First-principles data

Q: What does transition-state theory on r²SCAN+rVV10 give for the reaction O-H* + HfCl4 → O-HfCl3* + HCl at a full inhibitor layer of (dimethylamino)trimethylsilane (bound by SiMe3(NMe2) + H* → SiC3H9* + C2H7N; 0.7 per nm²) on methylated amorphous SiO2 (a model of SiOCH), with 2.8 Si-CH3 and 1.4 OH per nm² (1.45 nm² cell, gas at 10 Pa) (remark: not checked against measurements; one patch of a glass that a learned potential made; the slab may have a lower form; with estimated vibrations)?
A: The log10 of the net rate per site in s⁻¹, ignoring competing reactions (150 °C) is -2.1, the log10 of the net rate per site in s⁻¹, ignoring competing reactions (250 °C) is -1.7 and the log10 of the net rate per site in s⁻¹, ignoring competing reactions (350 °C) is -1.4.